Simulation summary

indium gallium aluminum nitride InGa2Al3N6 (P3m1, trigonal), (10-10) biaxial strain, ε = -0.8%
functional: DFT (PBE)
E(ε) − E(0): 1.683 meV atom⁻¹
mean in-plane stress (negative in compression): -2.885 GPa